Calculated properties

Within r²SCAN with HSE06 band edges, a Si<sub>Ga</sub> center in Ga<sub>5</sub>P<sub>3</sub>Se<sub>3</sub> (space group Pmm2) (site 1a at 0 0 0, in the growth that favours it most) (remark: further charges may be stable) is found to have a ΔH<sub>f</sub> (E<sub>F</sub> = E<sub>VBM</sub> + E<sub>g</sub>/2) of 0.80 eV.
Within r²SCAN+rVV10 with HSE06 band edges, a Vac<sub>Al</sub> center in ordered Ga<sub>0.8</sub>Al<sub>0.2</sub>Sb (space group R3m) (in the growth that favours it most) is found to have a ΔH<sub>f</sub> (E<sub>F</sub> = E<sub>VBM</sub> + E<sub>g</sub>/2) of 1.81 eV.
Within r²SCAN with HSE06 band edges, a F<sub>O</sub> center in BaTiO<sub>3</sub> (barium titanium oxide) (space group C222<sub>1</sub>) (site 4b at 0 0.52 0.25, in the growth that favours it most) (remark: further charges may be stable) is found to have a ΔH<sub>f</sub> (E<sub>F</sub> = E<sub>VBM</sub> + E<sub>g</sub>/2) of -1.79 eV.
Within r²SCAN with HSE06 band edges, a Cu<sub>Zn</sub> center in Cs<sub>3</sub>ZnH<sub>5</sub> (cesium zinc hydride) (space group I4/mcm) (in equilibrium with the phases into which the crystal would decompose) is found to have a ΔH<sub>f</sub> (E<sub>F</sub> = E<sub>VBM</sub> + E<sub>g</sub>/2) of 1.09 eV.
A Nb<sub>Si</sub> center in ZnSiAsP (space group Cc) (in the growth that favours it most) was studied in r²SCAN with HSE06 band edges, where its ΔH<sub>f</sub> (E<sub>F</sub> = E<sub>VBM</sub> + E<sub>g</sub>/2) equals 2.29 eV.
A Ba<sub>Rb</sub> center in Rb<sub>2</sub>Mg<sub>5</sub>As<sub>4</sub> (rubidium magnesium arsenide) (space group Cmcm) (in the growth that favours it most) was studied in r²SCAN+rVV10 with HSE06 band edges, where its ΔH<sub>f</sub> (E<sub>F</sub> = E<sub>VBM</sub> + E<sub>g</sub>/2) equals 0.13 eV.
Within r²SCAN with HSE06 band edges, a Vac<sub>O</sub> center in Pb<sub>3</sub>GeO<sub>5</sub> (space group P2<sub>1</sub>) (site 2a at 0.12 0.69 0.89, in the growth that favours it most) is found to have a ΔH<sub>f</sub> (E<sub>F</sub> = E<sub>VBM</sub> + E<sub>g</sub>/2) of 0.85 eV.
S on P's site in Zn7P10 (space group Fdd2) (site 16b at 0.08 0.25 0.21, in the growth that favours it most) was studied in r²SCAN with HSE06 band edges (remark: further charges may be stable), where its ΔH<sub>f</sub> (E<sub>F</sub> = E<sub>VBM</sub> + E<sub>g</sub>/2) equals 0.45 eV.
Within r²SCAN with HSE06 band edges, N on P's site in InSiP3 (space group Pnma) (site 4c at 0.13 0.25 0.1, in the growth that favours it most) is found to have a ΔH<sub>f</sub> (E<sub>F</sub> = E<sub>VBM</sub> + E<sub>g</sub>/2) of 1.90 eV.
A Vac<sub>S</sub> center in KNaS (potassium sodium sulfide) (space group Pnma) (in the growth that favours it most) was studied in r²SCAN with HSE06 band edges (remark: further charges may be stable), where its ΔH<sub>f</sub> (E<sub>F</sub> = E<sub>VBM</sub> + E<sub>g</sub>/2) equals 0.10 eV.
Within r²SCAN with HSE06 band edges, a Vac<sub>O</sub> center in BaLa<sub>2</sub>Sc<sub>2</sub>O<sub>7</sub> (barium lanthanum scandium oxide) (space group P4<sub>2</sub>/mnm) (site 8j at 0.3 0.3 0.29, in the growth that favours it most) (remark: further charges may be stable) is found to have a ΔH<sub>f</sub> (E<sub>F</sub> = E<sub>VBM</sub> + E<sub>g</sub>/2) of -1.35 eV.
A H<sub>i</sub> center in LaYTe<sub>3</sub> (lanthanum yttrium telluride) (space group Cmcm) (in the growth that favours it most) was studied in r²SCAN+rVV10 with HSE06 band edges, where its ΔH<sub>f</sub> (E<sub>F</sub> = E<sub>VBM</sub> + E<sub>g</sub>/2) equals 1.51 eV.